- F⁻-promoted Si–O bond hydrolysis of the SiO<sub>2</sub> cluster model Si(OH)<sub>2</sub>F-OSiH<sub>3</sub> in water, 3 further explicit waters, etchant at 1 mol/L, associative path: ωB97M-V/SMD//B3LYP-D4 (remark: this method missed its lab check) ΔG<sub>RC</sub> relative to isolated reactants (T = 25 °C) 2.0 kJ mol⁻¹, ΔG of TS1 for Si-O bond formation at 25 °C with respect to the separate reactants 31.4 kJ mol⁻¹, G(first intermediate, adduct) − G(separated reactants) at 25 °C 30.7 kJ mol⁻¹, Gibbs energy ΔG of the 2nd intermediate (addition complex) relative to the infinitely separated reactants at 25 °C 34.6 kJ mol⁻¹, ΔG(TS3, Si–O cleavage + H transfer) vs. separated reactants at 25 °C 39.2 kJ mol⁻¹, Gibbs free energy of the product complex relative to the separated reactants at 25 °C 15.9 kJ mol⁻¹
- H_i defect in amorphous In-Zn oxide, cation ratio In:Zn = 1:2, charge 0, with H bonded to Zn at 1.74 Å, Zn at 1.79 Å, In at 2.30 Å, and 2.24 Å from the nearest O: r2SCAN (remark: a learned potential made the glass) net atomic charge of H from Bader analysis -0.19 e